DFT results

## an isolated pair of neutral P and Rb atoms, lowest electronic state found, classical scattering by the repulsive part of the potential, by centre-of-mass energy
scalar-relativistic Hartree-Fock results
remark: not checked against measurements
cross section for momentum transfer at an energy of 100 eV: 4.10 Å²
cross section for momentum transfer at an energy of 300 eV: 2.33 Å²
cross section for momentum transfer at an energy of 1000 eV: 1.10 Å²
cross section for momentum transfer at an energy of 3000 eV: 0.514 Å²